DFT results

formula & symmetry & system & functional & remark & log10 of the diffusivity in m²/s (100 °C) & log10 of the diffusivity in m²/s (400 °C) & log10 of the diffusivity in m²/s (800 °C) & activation energy of diffusion (Arrhenius slope at 400 °C) [eV] & log10 of the diffusion prefactor D0 in m²/s (400 °C) \\
\hline
Ta & Im-3m & S migration by the interstitial mechanism & PBEsol + harmonic transition-state theory on rescaled r²SCAN geometries and vibrations & not checked against measurements & -23.0 & -15.7 & -12.4 & 1.21 & -6.7 \\